Simulation summary

With rev-vdW-DF2, we obtain for the reaction COH* → OH* + C* on Co/Si-terminated CoSi(100) (remark: this method missed its lab check) an activation energy (Ea) relative to the adsorbed reactant state of 0.99 eV.
With RPBE//r2SCAN+rVV10, we obtain for N/Al(110) with 4.4 N atoms nm⁻² adsorbed on the originally clean surface (lateral cell area of 0.90 nm²) (remark: a rebuilt layer, which a real surface needn't reach; r2SCAN+rVV10 missed its lab check on level shifts) a work function Φ of 3.62 eV and a Δφ vs. the unmodified surface of -0.40 eV.
With scalar-relativistic CCSD(T), we obtain for the isolated neutral Fe–Y diatomic system (lowest-lying state found, measured from the free-atom dissociation limit) (remark: not checked against measurements) an energy relative to the separated atoms at R = 1.1 Å of 58.76 eV, an energy relative to the separated atoms at R = 1.2 Å of 34.59 eV and an energy relative to the separated atoms at R = 1.3 Å of 19.76 eV.
Calculations on a W interstitial defect in Ge with hybrid DFT (HSE06) (remark: an unsure finite-size correction; a lower state may be missing; this method missed its lab check on levels) yield a zero-phonon line (ZPL) for hole capture at q = 0 of 0.46 eV, a Franck–Condon shift for hole capture at charge 0 of 0.47 eV, a mean phonon energy ħω for hole capture at q = 0 of 13 meV, a Huang–Rhys factor (lower bound) for hole capture in the 0 charge state of 35.6 and a classical barrier for nonradiative hole capture in charge state 0 of 0.00 eV.
With r2SCAN+rVV10, we obtain for the reaction Si-O + H2O → Si-OH + H-O of one molecule with one Si-O bond in OSG (SiCOH) with one methyl group per three Si atoms (modeled as Si30C10O55H30) (one site picked for a low TS, d(Si–O) = 1.62 Å, CN(attacked Si) = 4 O, CN(leaving O) = 2 Si, θ(Si–O–Si) = 122°, pre-reactive complex) (remark: the glass is a bond-switching model) a r(Si_attacked–O_leaving) of 1.62 angstrom, a Si···O separation of the attacked centre and the guest molecule's O of 5.65 angstrom, an O–H distance (O from the molecule, H the transferred atom) of 0.97 angstrom and a distance between the leaving O and the transferred H of 4.43 angstrom.
With DLPNO-CCSD(T)/CBS//B3LYP-D4 plus ωB97M-V/SMD solvation, we obtain for the reaction of H2SO4 with Si(OH)3(OB(OH)2) in aqueous solution to form S(O)2(OH)(OB(OH)2) and Si(OH)4 (solutes in molecular (undissociated) form, 1 M in pure water, implicit solvation only) (remark: checked against only a few measurements) a ΔG of reaction (25 °C) of 12.7 kJ mol⁻¹.
With DFT (r2SCAN), we obtain for (001) cleavage of Si2Ti (Fddd) (structure type C54, axis convention c > a > b, cut across a 2.13 Å interlayer gap, each face ending in both Ti and Si atoms) (remark: not checked against measurements) a relaxed work of separation W_sep in the 1×1 surface cell (both surfaces combined) of 4.01 J/m^2, an unrelaxed work of separation (both surfaces combined) of 4.06 J/m^2, a critical cleavage stress σc for rigid separation of 35.7 GPa, an opening displacement at peak traction of 0.51 angstrom and an unrelaxed cleavage energy per broken bond of 0.83 eV.
With r2SCAN on r2SCAN+rVV10 geometries, we obtain for a surface Hf atom (bonded to 3 O and 4 F, and to Cl of the adsorbate; 1.8 Å below the adsorbate-free surface's top heavy atom) beside intact adsorbed HfCl4 on fluorinated monoclinic HfO2(-111) surface (18.3 F/nm²) (θ = 0.76 nm⁻²) (remark: the surface is metastable, as it has a lower form; partly dissociated, with a bond stretched by over 18%; a bond of the surface opens) a Q_Bader of Hf (ground state) of 2.70 e.
With B2GP-PLYP-D3(BJ)//ωB97X-D3(BJ), we obtain for electron-attachment-induced NCO loss from gas-phase MoCl5(NCO) giving MoCl5⁻ (remark: not checked against measurements) a thermodynamic threshold energy at 0 K of -1.87 eV.
With transition-state theory on r2SCAN+rVV10, we obtain for the reaction [C6H6N]* + MoCl5 → Cl* + [C6H6N]MoCl4 at a full inhibitor layer of aniline (bound by aniline → C6H6N* + ½ H2; 4.3 per nm²) on NiAl(110) (clean surface) (10 Pa gas pressure, 0.92 nm² cell) (remark: not checked against measurements; a lower path may exist; from a constrained structure, not a true saddle; the top may be a constrained point on the way into the layer; with estimated vibrations) a log10 of the probability of reaction per gas-surface collision at 400 °C of -12.4.
Calculations on a C atom (bonded to 3 H and C; 2.3 Å above the adsorbate-free surface's top heavy atom) of intact adsorbed InEt3 on α-cristobalite SiO2(101) with 4.9 single silanols per nm² (coverage 0.61 per nm²) with PBEsol ΔSCF on r2SCAN+rVV10 geometries (remark: not checked against measurements) yield a core-level C 1s binding-energy shift (relative to C bonded to 3 H and C in gaseous InEt3) of -0.31 eV.
Calculations on the reaction Mo(PhMe)* → Mo* + PhMe* on Mo(110) with rev-vdW-DF2 yield a transition-state Mo–C bond length for the bond being broken of 3.28 angstrom, a magnitude of the TS imaginary frequency with the slab atoms held fixed of 62 cm⁻¹, a q_ads(TS), net Bader charge of -1.14 e and a zero-point vibrational energy correction to the forward reaction barrier of 0.00 eV.
Calculations on a (011) slab of Si2Zr (Cmcm) (outer planes as cut: Zr/Si2/Zr/Si at depths of 0.0/0.5/1.0/1.2 Å, axes: 3.7 × 14.8 × 3.7 Å) with optB88-vdW//rev-vdW-DF2 (remark: not checked against measurements) yield a work function Φ of 4.03 eV. In experiments on Si2Zr (Cmcm), the work function is 3.95 eV.
With RPBE//r2SCAN+rVV10, we obtain for the reaction RuCp2 → Ru(C5H5)* + C5H5* (dissociative adsorption) on clean rhodium (111) surface (0.99 nm² slab cell) (remark: r2SCAN+rVV10 missed its lab check on barriers; a barrierless path may exist; a higher saddle may lie on the way; a lower path may exist; crowded by its periodic images; its electronic state is in doubt; r2SCAN+rVV10's magnetism here may be an artefact; the saddle covers only a later part of the step; the saddle may be that of another motion) a forward barrier from the beginning of the reaction path of 0.04 eV, a saddle-point energy relative to the separated reactants of 0.78 eV, a backward reaction barrier of 0.93 eV and an Ea,overall (largest energy increase from any state to a later one) of 0.78 eV.
With PBEsol + transition-state theory with r2SCAN vibrations, we obtain for Ta2Si (I4/mcm) (0.2 at.% excess Ta) (remark: the same calculation in r2SCAN missed its lab check on diffusion in compounds; a lower path may exist) an Ea of Si net-transport diffusivity (not tracer) at 300 °C, ⊥ c of 5.53 eV, a log10 of the mass-transport (not tracer) diffusion coefficient of Si in cm²/s at 100 °C in the basal plane of -75.0, a log10 of the mass-transport (not tracer) diffusion coefficient of Si in cm²/s at 300 °C in the basal plane of -48.9 and a log10 of the mass-transport (not tracer) diffusion coefficient of Si in cm²/s at 400 °C in the basal plane of -41.7.
Calculations on the initial uptake of (1-ethyl-1,4-cyclohexadiene)(ethylbenzene)ruthenium after the inhibitor acetylacetone (enol) (100 Pa; a layer with a one-molecule gap in each cell wherever it stays) on clean Ru(0001) compared with amorphous SiO2 with an OH density of 4.1 nm⁻² (precursor partial pressure 10 Pa) with transition-state theory on r2SCAN+rVV10 (no better than guessing on published processes) (remark: this method missed its lab check on sticking probabilities; first steps on ideal surfaces, not a film's selectivity; one patch of a glass that a learned potential made; the limits are for a further step that takes 1 s or no time; the reference surface relaxed to a lower form; the slab has a lower form; this approach missed its lab check on selectivity; uptake on Ru(0001) is rough; uptake on SiO2 is rough) yield a lower bound on log10 of the ratio of uptake rates, Ru(0001) to SiO2, at 150 °C of -16.8, a lower bound on log10 of the ratio of uptake rates, Ru(0001) to SiO2, at 250 °C of -14.1, a lower bound on log10 of the ratio of uptake rates, Ru(0001) to SiO2, at 350 °C of -11.8, an upper limit of log10(R_Ru(0001)/R_SiO2) for uptake at 150 °C of -12.4, an upper limit of log10(R_Ru(0001)/R_SiO2) for uptake at 250 °C of -6.9 and an upper limit of log10(R_Ru(0001)/R_SiO2) for uptake at 350 °C of -4.2.
Calculations on the splitting of adsorbed CH2NH into adsorbed CHNH and one hydrogen adatom on the nitrogen-terminated (10-11) plane of epsilon-phase TaN with rev-vdW-DF2 (remark: this method missed its lab check) yield an activation energy (Ea) relative to the adsorbed reactant state of 0.56 eV and a TS energy vs. gas-phase reactant of -2.78 eV.
Calculations on Nb in place of one Al atom in the top plane of the Al/Sc-terminated Al3Sc(111) surface with rev-vdW-DF2 (remark: this method missed its lab check on pure metals) yield a substitution energy E_sub (Nb on the Al site, elemental solid reference states) of 1.61 eV and a segregation energy E_seg with respect to the same type of site at a depth of 4.9 Å (negative if this site is favoured) of 0.43 eV.
Calculations on aqueous-phase Si–N bond cleavage by H2O in the silicon nitride model cluster Si(NHSiH3)(OH)2-NHSiH3 (extra explicit H2O: 3, medium: pure water, mechanism: associative) with PBE0-D3(BJ)/SMD//B3LYP-D4 (remark: this method missed its lab check; in ωB97M-V/SMD it lies below a neighboring minimum, so is no barrier from that side) yield a G(TS3, Si-N breaking) − ΣG(isolated reactants) at 25 °C of 28.7 kJ mol⁻¹.
Calculations on the reaction Si-C + HF → Si-F + H-C of one molecule with one Si-C bond in non-crystalline SiCN hydrogenated to 21 at.% H (cell formula Si46N32C26H28) (at one 1.96 Å Si–C bond selected for a low transition-state energy, attacked Si coordinated by 1 N and 3 C, leaving C by 4 Si at 85°, 110° and 132° to that bond) with rev-vdW-DF2 on r2SCAN+rVV10 geometries (remark: the same calculation in r2SCAN+rVV10 missed its lab check on reaction energies; the glass is a bond-switching model; this glass's gap and easiest reactions may be those of defects) yield a reaction energy ΔE referenced to the isolated molecule and the bare glass, negative if favorable of -0.60 eV.
Calculations on Hf-site Si in HfO4Zr (Pc) (polar orthorhombic phase, Hf and Zr in alternate (001) planes, charge +1, spin 1/2, about C1 symmetry, nucleus: Hf with 7 O at 2.08 to 2.22 Å, 3.49 Å from the atom with the most spin) with PBEsol on HSE06 geometries (remark: the isotropic part lacks core polarization) yield a ¹⁷⁷Hf isotropic hyperfine parameter a_iso of -9.47 MHz and an axial part (A∥ − A_iso)/2 of the ¹⁷⁷Hf hyperfine tensor of 0.21 MHz.
With HSE06-D3(BJ)//r2SCAN+rVV10 with a ωB97M-V cluster correction, we obtain for the etch step (*N)SiF3 + HF(g) + NH3(g) → *NH + NH3(g) + SiF4(g) (HF breaking the last Si-N back bond, with NH3 as the proton's relay; once the site has reacted with 2 HF) on β-phase Si3N4 (0001) surface functionalized with OH at 6.0 groups/nm² and NH at 6.0 groups/nm² (periodic slab with a lateral area of 1.50 nm²) (remark: not checked against measurements; the surface is metastable, as it has a lower form) a reaction energy ΔEr (free reactants → free products) of -0.53 eV, a reaction energy before product desorption (relative to isolated reactants) of -1.48 eV and a ΔE for desorbing both volatile reaction products of 0.95 eV.
Calculations on the reaction C5H7O2* + H2O → Hacac + OH* at a full inhibitor layer of acetylacetone (enol) (bound by Hacac → C5H7O2* + ½ H2; 2.5 per nm²) on Ru(0001) (clean surface) (10 Pa gas pressure, 1.57 nm² cell) with transition-state theory on optB88-vdW//r2SCAN+rVV10 (remark: r2SCAN+rVV10 missed its lab check on layers' densities and losses) yield an activation energy from the local Arrhenius slope for gaseous product desorption at 250 °C of 1.06 eV and a log10 k_des (k_des in s⁻¹) for the gaseous product at 250 °C of 9.6.
Calculations on Au2BaSb2 (P21/m) (r2SCAN cell and atomic positions, with c > a > b) with DFT (r2SCAN) (remark: without dispersion, so weakly bound layers or chains may lie too far apart) yield a ρ0λ from the directionally averaged conductivity in the constant-mean-free-path approximation of 23.6 ×10⁻¹⁶ Ω m².